Calculated properties

| crystal | space group | system | theory | semi-local DFT ionization potential (IP) [eV] | semilocal electron affinity χ = E_vac − EC [eV] |
|---|---|---|---|---|---|
| AgBiCr2O8 | I-4 | (112) surface | r²SCAN+rVV10 | 7.19 | 5.66 |